{"compound": "Si(100)-(2×1), with one Br on each dimer atom", "system": "one impact of a neutral 25 eV Br atom, incident along the normal, aimed at a point 0.1 Å from the highest Si atom, on a line that passes 0.77 Å from Br 2.1 Å above the top and 0.10 Å from Si at the top, slab at 0 K, depths below the host's highest atom, negative above it", "method": "r2SCAN molecular dynamics", "remark": "one trajectory, not a mean", "depth of the projectile (at 1.2 fs) [Å]": -6.06, "depth of the projectile (at 9.2 fs) [Å]": -5.43, "depth of the projectile (at 17.3 fs) [Å]": -4.80, "depth of the projectile (at 25.4 fs) [Å]": -4.17, "depth of the projectile (at 34.2 fs) [Å]": -3.55, "depth of the projectile (at 37.3 fs) [Å]": -3.38}
{"compound": "bare TiN(100) slab", "system": "one impact of a neutral 25 eV O atom, normal incidence, aim offset 0.1 Å from the highest Ti atom, miss distances 0.10 Å from Ti at 0.2 Å depth and 0.10 Å from N at 2.2 Å depth, slab 0 K, depth below the host's highest atom, negative above", "method": "r2SCAN molecular dynamics", "remark": "the pseudopotentials make the closest collision's repulsion too high; one trajectory, not a mean", "depth of the projectile (at 0.5 fs) [Å]": -3.01, "depth of the projectile (at 4.1 fs) [Å]": -2.38, "depth of the projectile (at 7.6 fs) [Å]": -1.75, "depth of the projectile (at 11 fs) [Å]": -1.13, "depth of the projectile (at 13 fs) [Å]": -0.88, "depth of the projectile (at 18.4 fs) [Å]": -1.27}